Compound & Functional & Remark & Electronic energy of reaction [eV] & Free energy change of the reaction at 200 °C, 1 bar of each gas [eV] & Free energy change of the reaction at 300 °C, 1 bar of each gas [eV] & Free energy change of the reaction at 400 °C, 1 bar of each gas [eV] \\
\hline
MoBr₄/CH₃CH₂OH process for Mo, MoBr₄(g) + 2 CH₃CH₂OH(g) → Mo(s) + 2 CH₃CHO(g) + 4 HBr(g) & RPBE//rev-vdW-DF2 & this method missed its lab check, putting depositions too far uphill & 2.59 & 0.12 & -0.27 & -0.67 \\
reaction 3/4 [AlH(CH3)2]2(g) + 1/2 [RhCl3]2(g) → Rh(s) + 3/2 Al(CH3)Cl2(g) + 3/2 CH4(g) & rev-vdW-DF2 & this method missed its lab check, putting depositions too far uphill & -5.52 & -6.47 & -6.67 & -6.88 \\